First-principles data

1. anatase titania (I41/amd), Y_Ti–Al_Ti complex, charge -1, spin 1/2, about Cs symmetry, nucleus: Ti with 6 O at 1.83 to 2.16 Å, 2.16 Å from the atom with the most spin: DD-PBE0 on HSE06 geometries (remark: this charge is never the stable one) ⁴⁷Ti isotropic hyperfine coupling constant 2.52 MHz, ⁴⁷Ti anisotropic hyperfine coupling b (A∥ = a + 2b) -0.14 MHz, quadrupole coupling constant eQV_zz/h for titanium-47 33.0 MHz, ∫(ρ↑ − ρ↓) dV over the atom's Voronoi cell -0.019 electrons
2. hafnon (hafnium orthosilicate), V_O–Ti_Hf complex, charge -2, spin 1, about Cs symmetry, nucleus: Ti with 6 O at 2.21 to 2.55 Å, part of the defect and with the most spin: r²SCAN on HSE06 geometries (remark: transition-metal guests' couplings missed their lab check; much of the isotropic part may be the PAW potential's error; the orbital term is left out, and may be large; in a test radical the isotropic part was over 25% off the all-electron value) ⁴⁷Ti isotropic hyperfine coupling constant 14.7 MHz